Formula, Space group, Method, Result
NiRu3As4, Pm, r2SCAN, elastic modulus c46 -4.1 GPa
orthorhombic MoSi, #62, r2SCAN, elastic modulus c11 354 GPa; elastic modulus c12 135 GPa; elastic modulus c13 156 GPa; elastic modulus c22 400 GPa; elastic modulus c23 124 GPa; elastic modulus c33 518 GPa
orthorhombic Ni4ZrHf2Ge2Si2, #71, r2SCAN, elastic modulus c44 110 GPa; elastic modulus c55 103 GPa; elastic modulus c66 135 GPa
C13H15BrO3, P21, r²SCAN+rVV10, elastic modulus c44 8.5 GPa; elastic modulus c55 6.5 GPa; elastic modulus c66 6.3 GPa; elastic modulus c15 -3.1 GPa; elastic modulus c25 -0.3 GPa; elastic modulus c35 -7.5 GPa
vaterite-type GdBO3, #15, r2SCAN, elastic modulus c11 260 GPa; elastic modulus c12 98.0 GPa; elastic modulus c13 126 GPa; elastic modulus c22 260 GPa; elastic modulus c23 129 GPa; elastic modulus c33 331 GPa
monoclinic SnGa3Rh2Ca2, #8, r2SCAN, elastic modulus c11 79.6 GPa; elastic modulus c12 43.1 GPa; elastic modulus c13 33.7 GPa; elastic modulus c22 150 GPa; elastic modulus c23 80.6 GPa; elastic modulus c33 102 GPa
tetragonal SnCo2La2Si, #99, r2SCAN, elastic modulus c11 125 GPa; elastic modulus c12 21.1 GPa; elastic modulus c13 34.6 GPa; elastic modulus c33 98.4 GPa; elastic modulus c44 19.7 GPa; elastic modulus c66 61.7 GPa
orthorhombic GaY3, #71, r2SCAN, elastic modulus c11 92.7 GPa; elastic modulus c12 32.9 GPa; elastic modulus c13 37.4 GPa; elastic modulus c22 95.2 GPa; elastic modulus c23 13.8 GPa; elastic modulus c33 106 GPa
rhombohedral Pd7Sr3B2, #166, r2SCAN, elastic modulus c11 176 GPa; elastic modulus c12 76.5 GPa; elastic modulus c13 53.7 GPa; elastic modulus c33 173 GPa; elastic modulus c44 30.4 GPa; elastic modulus c14 5.6 GPa
C28H12F4N4O2S2, P-1, r²SCAN+rVV10, elastic modulus c45 2.5 GPa; elastic modulus c46 0.5 GPa; elastic modulus c56 1.4 GPa
orthorhombic IrSrO4, #36, r2SCAN, elastic modulus c44 14.3 GPa; elastic modulus c55 90.5 GPa; elastic modulus c66 45.1 GPa
HfPt5Zn2, I4/mmm, r2SCAN, elastic modulus c11 313 GPa; elastic modulus c12 167 GPa; elastic modulus c13 185 GPa; elastic modulus c33 271 GPa; elastic modulus c44 108 GPa; elastic modulus c66 119 GPa
CrCoAs, Pnma, r2SCAN, elastic modulus c44 72.9 GPa; elastic modulus c55 79.0 GPa; elastic modulus c66 53.6 GPa
rhombohedral AlZnAsS, #160, r2SCAN, elastic modulus c11 135 GPa; elastic modulus c12 46.6 GPa; elastic modulus c13 39.1 GPa; elastic modulus c33 149 GPa; elastic modulus c44 35.3 GPa; elastic modulus c14 -13.0 GPa
monoclinic C6H4N2S3, #9, r²SCAN+rVV10, elastic modulus c44 12.9 GPa; elastic modulus c55 11.6 GPa; elastic modulus c66 10.5 GPa; elastic modulus c15 -4.2 GPa; elastic modulus c25 2.5 GPa; elastic modulus c35 -3.4 GPa
orthorhombic Na2Mg3(SO4)3(OH)2·4H2O, #36, r2SCAN, elastic modulus c11 11.3 GPa; elastic modulus c12 4.1 GPa; elastic modulus c13 8.5 GPa; elastic modulus c22 52.8 GPa; elastic modulus c23 16.6 GPa; elastic modulus c33 83.2 GPa